formula; space group; functional; RPA relative energy of the rutile structure [meV/atom]; abs(E_RPA − E_RPA(rutile-type)) [meV/atom]
strontiofluorite (F2Sr); -; the RPA on a second structure type (on r²SCAN's orbitals); 132; 132
AuGa2; Fm-3m; the RPA on a second structure type (on r²SCAN's orbitals); 189; 189